dipotassium hexachlororuthenate(100) (space group C2/m, no. 12), terminated by Cl over K, from the bulk band edges / HSE / ionization potential (IP) 6.80 eV
Ba2SrTeO6 (space group R-3), interstitial H, in the growth that favours it most / r2SCAN with HSE06 band edges / formation energy in the +1 charge state with the Fermi level at the valence band maximum -1.57 eV / formation energy in the 0 charge state with the Fermi level at the valence band maximum 2.71 eV / formation energy in the -1 charge state with the Fermi level at the valence band maximum 6.35 eV